crystal; space group; system; functional; remark; result
Si-N bond scission by aqueous HF in SiF3-N(SiH3)2 (a model cluster for Si3N4); -; explicit solvation by 4 further H2O, 1 mol dm⁻³ etchant, by an associative mechanism; r2SCAN-D4/SMD//B3LYP-D4; "this method missed its lab check; rough, as its top isn't a saddle; ωB97M-V's Si-N barriers are far below those from measured etch rates"; "Gibbs energy barrier at 25 °C (largest rise from the reactants or any minimum reached first) 32.4 kJ/mol; log10 of the Eyring rate per bond in s⁻¹ (25 °C, 1 mol/L of etchant) 7.1"
a-ZrO2/a-Al2O3 stack; -; "O atom (bonded to 3 Zr at 2.01 to 2.19 Å; 2.5 Å from the defect's centre; 0.7 Å into the amorphous ZrO2 from the interface) at an O vacancy (charge 0; 1.9 Å into the amorphous ZrO2 from the interface) in a stack"; PBEsol ΔSCF on HSE06 geometries; "atoms' shifts narrowly missed their lab check; one small model of the interface"; "core-level O 1s binding-energy shift (relative to the mean line inside the amorphous ZrO2 without the defect) 0.03 eV; initial-state part of the O 1s shift (relative to the mean line inside the amorphous ZrO2 without the defect) 0.14 eV; final-state (screening) part of the O 1s shift (relative to the mean line inside the amorphous ZrO2 without the defect) -0.11 eV"
vapor-phase exchange reaction [Sc(N(CH3)2)3] + Si2H6 → [ScH(N(CH3)2)2] + CH3N(CH3)SiH2SiH3; -; -; ωB97X-D3(BJ); -; "Sc-H distance (new bond in the first product) 1.87 Å; Sc-H Mayer bond order (new bond in the first product) 0.95; Hirshfeld charge on the Sc in the first product 0.64 e; Si-N distance (new bond in the second product) 1.72 Å; Si-N Mayer bond order (new bond in the second product) 1.12; Hirshfeld charge on the Si at the reaction site in the second product 0.26 e"
Pd at the bcc Mo Σ19 (116)[1-10] symmetric tilt boundary; -; solute on the Mo site 1.6 Å away from the interface plane, boundary area of 0.61 nm² per solute atom; r2SCAN meta-GGA; this method missed its lab check; segregation energy from a substitutional site in bulk Mo (negative if bound) -1.05 eV
HfO2; Pca21, no. 29; nitrogen–scandium complex (NO–ScHf), charge +1, spin 1/2, on the O site with 3 Hf at a mean 2.10 Å, about C1 symmetry, nucleus: Sc with 6 O at 1.99 to 2.27 Å and 1 N at 2.08 Å, part of the defect, 2.08 Å from the atom with the most spin; HSE06 hybrid DFT; "not checked against measurements; the electron may be partly the host's own"; "quadrupole coupling eQVzz/h of ⁴⁵Sc 24.7 MHz; field-gradient asymmetry η 0.39"
w-AlN; -; hafnium–titanium complex (HfAl–TiAl), charge +1, spin 1/2, about Cs symmetry, nucleus: Al with 4 N at 1.87 to 1.90 Å, 3.17 Å from the atom with the most spin, mean of 2 alike; HSE06 hybrid DFT; the isotropic part lacks core polarization; "principal ²⁷Al hyperfine value (smallest in size) 8.12 MHz; principal ²⁷Al hyperfine value (middle in size) 8.53 MHz; principal ²⁷Al hyperfine value (largest in size) 11.1 MHz"
Si vacancy near the Al2O3/Si(001) interface; -; 3.0 Å into the Si from interface 2, the lower (001) face of Si against Al2O3, at a site bonded to 4 Si; r2SCAN meta-GGA; "one site in one model; includes a wider rearrangement of the stack; a broken-symmetry spin state; the same calculation in HSE06 missed its lab check"; effective correlation energy U (charge -1) 0.23 eV
NiSi; Pnma, no. 62; randomly distributed substitutional W on Ni sites, concentration 6% on the nickel sublattice, 3.1 per 100 sites overall; LDA on PBEsol geometries; -; density of states at the Fermi level 0.30 states/(eV atom)